Computed values

* Ti$_{2}$GeN in R-3m: r²SCAN L* (CIELAB colour) 79, a* coordinate in CIELAB color space -3, CIELAB b* (+ yellow, − blue) 5, chroma C* 6
* IrNiMn$_{2}$ in I-4m2: r²SCAN L* (CIELAB colour) 83, a* coordinate in CIELAB color space 2, CIELAB b* (+ yellow, − blue) 1, chroma C* 2
* Y3Ru2Al9 in Immm: r²SCAN L* (CIELAB colour) 78, a* coordinate in CIELAB color space -2, CIELAB b* (+ yellow, − blue) 4, chroma C* 5
* RuNiCaB$_{2}$ in I-4m2: r²SCAN L* (CIELAB colour) 72, a* coordinate in CIELAB color space -1, CIELAB b* (+ yellow, − blue) 8, chroma C* 8
* CaZn2Ga6 in P4/mmm: r²SCAN L* (CIELAB colour) 92, a* coordinate in CIELAB color space 0.00, CIELAB b* (+ yellow, − blue) 0.00, chroma C* 0.00
* Zn$_{3}$Ni$_{4}$Si in P4/mmm: r²SCAN L* (CIELAB colour) 78, a* coordinate in CIELAB color space 0.00, CIELAB b* (+ yellow, − blue) 16, chroma C* 16
* Ir2ZnGe in P4/mmm: r²SCAN L* (CIELAB colour) 77, a* coordinate in CIELAB color space 0.00, CIELAB b* (+ yellow, − blue) 1, chroma C* 1
* Ag$_{2}$Te (silver(I) telluride) in P42$_{1}$2: r²SCAN+rVV10 L* (CIELAB colour) 71, a* coordinate in CIELAB color space -1, CIELAB b* (+ yellow, − blue) -8, chroma C* 8
* Ir$_{3}$Sr$_{2}$ in Cmce: r²SCAN L* (CIELAB colour) 77, a* coordinate in CIELAB color space 1, CIELAB b* (+ yellow, − blue) 1, chroma C* 1
* HoH2 in Fm-3m: r²SCAN L* (CIELAB colour) 48, a* coordinate in CIELAB color space -14, CIELAB b* (+ yellow, − blue) -20, chroma C* 24
* Sc$_{4}$GeN$_{3}$ in P6$_{3}$/mmc: r²SCAN L* (CIELAB colour) 68, a* coordinate in CIELAB color space 6, CIELAB b* (+ yellow, − blue) 6, chroma C* 9
* In$_{2}$ZrSb in P4mm: r²SCAN L* (CIELAB colour) 82, a* coordinate in CIELAB color space 2, CIELAB b* (+ yellow, − blue) 3, chroma C* 4
* In$_{7}$AuLa$_{2}$ in P4mm: r²SCAN L* (CIELAB colour) 83, a* coordinate in CIELAB color space 0.00, CIELAB b* (+ yellow, − blue) 0.00, chroma C* 0.00
* PbCa$_{3}$ in Pm-3m: r²SCAN L* (CIELAB colour) 80, a* coordinate in CIELAB color space -4, CIELAB b* (+ yellow, − blue) 2, chroma C* 4
* IrZr$_{2}$ in I4/mcm: r²SCAN L* (CIELAB colour) 79, a* coordinate in CIELAB color space -3, CIELAB b* (+ yellow, − blue) 4, chroma C* 5
* AgK$_{3}$Se$_{4}$ in Immm: r²SCAN+rVV10 L* (CIELAB colour) 37, a* coordinate in CIELAB color space 12, CIELAB b* (+ yellow, − blue) -18, chroma C* 21
* Mo$_{3}$Ti$_{2}$Si$_{3}$ in Ibam: r²SCAN L* (CIELAB colour) 78, a* coordinate in CIELAB color space 1, CIELAB b* (+ yellow, − blue) 3, chroma C* 3
* W$_{2}$V$_{3}$Ti in P-3m1: r²SCAN L* (CIELAB colour) 82, a* coordinate in CIELAB color space -1, CIELAB b* (+ yellow, − blue) 3, chroma C* 3
* Pt$_{2}$PdSc in P4/mmm: r²SCAN L* (CIELAB colour) 83, a* coordinate in CIELAB color space -3, CIELAB b* (+ yellow, − blue) 0.00, chroma C* 3
* SnAu$_{2}$Ag$_{2}$ in P4/mbm: r²SCAN L* (CIELAB colour) 90, a* coordinate in CIELAB color space 0.00, CIELAB b* (+ yellow, − blue) 5, chroma C* 5
* IrNi$_{3}$ in Imm2: r²SCAN L* (CIELAB colour) 87, a* coordinate in CIELAB color space 1, CIELAB b* (+ yellow, − blue) 1, chroma C* 1
* SnPtPd$_{4}$ in Cmmm: r²SCAN L* (CIELAB colour) 82, a* coordinate in CIELAB color space 2, CIELAB b* (+ yellow, − blue) 3, chroma C* 3
* SrIr2Zn2 in I4/mmm: r²SCAN L* (CIELAB colour) 81, a* coordinate in CIELAB color space 0.00, CIELAB b* (+ yellow, − blue) 1, chroma C* 1
* Cu$_{4}$Pd$_{7}$Ti in P-3m1: r²SCAN L* (CIELAB colour) 84, a* coordinate in CIELAB color space 1, CIELAB b* (+ yellow, − blue) 4, chroma C* 4
* Sn$_{2}$Ga in R-3m: r²SCAN L* (CIELAB colour) 94, a* coordinate in CIELAB color space -1, CIELAB b* (+ yellow, − blue) -1, chroma C* 2
* ZnY$_{2}$Si$_{2}$ in C2/m: r²SCAN L* (CIELAB colour) 73, a* coordinate in CIELAB color space -2, CIELAB b* (+ yellow, − blue) 0.00, chroma C* 2
* Ga$_{4}$Cu$_{2}$Y$_{3}$ in C2/m: r²SCAN L* (CIELAB colour) 75, a* coordinate in CIELAB color space 5, CIELAB b* (+ yellow, − blue) 9, chroma C* 10
* Ga$_{6}$Cu$_{6}$Ca in Immm: r²SCAN L* (CIELAB colour) 85, a* coordinate in CIELAB color space -1, CIELAB b* (+ yellow, − blue) 2, chroma C* 2
* Al$_{2}$Pd$_{5}$Ca$_{3}$ in P4/mbm: r²SCAN L* (CIELAB colour) 87, a* coordinate in CIELAB color space -4, CIELAB b* (+ yellow, − blue) 15, chroma C* 15
* Y8Si3Te3S in R-3m: r²SCAN+rVV10 L* (CIELAB colour) 67, a* coordinate in CIELAB color space 6, CIELAB b* (+ yellow, − blue) 1, chroma C* 6
* Al$_{3}$Ga$_{8}$Mg$_{3}$ in Immm: r²SCAN L* (CIELAB colour) 91, a* coordinate in CIELAB color space 0.00, CIELAB b* (+ yellow, − blue) 0.00, chroma C* 0.00
* AuPtZr in I4mm: r²SCAN L* (CIELAB colour) 73, a* coordinate in CIELAB color space -5, CIELAB b* (+ yellow, − blue) 0.00, chroma C* 5